First-principles data

In2GaAlN4 [P3m1], neutral Al-on-Ga antisite, 32-atom cell
functional: PBE0
calculated largest spacing between adjacent energy levels near the Fermi level: 2.416 eV
calculated electronic gap between occupied and empty levels: 2.416 eV

(11-20) trigonal Cd2 S2 Se1 Zn1 surface [P3m1], 8.3 Å film
functional: AM05
ionization potential (IP): 5.84 eV

rock-salt PbSe, Li(i)^{0} defect, 32-atom cell, from the pure elements
functional: GGA-PBE
remark: doubtful: it includes the strain energy of another functional's geometry
defect formation energy: -0.24 eV

monoclinic Mo1 Se4 Ta1 [C2/m]
functional: SevenNet-0 (machine-learned potential)
remark: doubtful: it includes the strain energy of another functional's geometry
E_f: -0.76 eV/atom

(110) tetragonal ordered Mg0.8Zn0.2O surface [I4/m], 14.2 Å film
functional: GGA-PBE
conduction band minimum below the vacuum level: 2.29 eV

KInS2 [I-42d], (110) surface, 5.1 Å film
functional: PET-OMAD-S (machine-learned potential)
surface formation energy: 0.18 J/m2

Sn2SSe3 [Pm], neutral Sn-on-S antisite, 24-atom cell
functional: PBE+D3(BJ)
avg. 1NN radial relaxation around the defect (+ outward, − inward): -0.014 Å
maximum host-atom displacement: 0.605 Å

orthorhombic Hf2 In1 O6 Tl1 [Amm2]
functional: GGA-PBEsol
electron effective mass: 0.72 m0

trigonal Al2 As2 Ga1 Sb1 [P3m1]
functional: HSEsol
calculated energy band gap: 0.58 eV

rhombohedral Co1 Fe1 [R-3m]
functional: MACE-MPA-0 (machine-learned potential)
E_f: 0.05 eV/atom

(11-20) trigonal ordered Ga0.5Al0.5As surface [P3m1], 10.0 Å film
functional: PBE+D4
conduction band minimum below the vacuum level: 3.96 eV

rhombohedral Ca1 F2 Hf1 O2 [R3m]
functional: SevenNet-0 (machine-learned potential)
volume per atom: 12.5 Å3/atom

zinc-blende SnC [F-43m], (110) surface, 8.9 Å film, hydrogen-capped
functional: PBE+D3
conduction band minimum below the vacuum level: 2.69 eV

trigonal ordered GaTe0.5Se0.5 [P3m1]
functional: PBE+D3(BJ)
calculated electronic gap between occupied and empty levels: 0.194 eV

H4MgCdO4 [C2/m]
functional: r2SCAN+rVV10
volume per atom: 8.8 Å3/atom

rhombohedral Ga1 In6 Sb7 [R3m]
functional: r²SCAN
remark: doubtful
density of electronic states g(E) within roughly 0.4 eV on either side of the Fermi level: 0.033 states/eV per atom